DFT results

low-density a-InGaZnO4 (ρ = 4.75 g/cm³), Ga atom (neighbours O at 1.85, 1.90, 2.03 and 2.18 Å; H at 1.55 Å; nearest metal In at 2.87 Å; 1.55 Å from the defect) at interstitial H (charge -1; as H on metal; nearest metals Ga at 1.6 Å, In at 2.6 Å, Zn at 2.7 Å, In at 3.4 Å and Ga at 3.6 Å); DFT (r2SCAN) (remark: not checked against measurements; a learned potential made the glass; usually not the lowest form at this charge; without the cell's charged background, about 0.2 eV higher per unit of positive charge; with the core hole its sign may differ); ΔE_B(Ga 1s, initial state) with respect to the pristine-film Ga average: 0.15 eV; initial-state chemical shift of the Ga 1s XPS binding energy from the same atom's defect-free value: -0.12 eV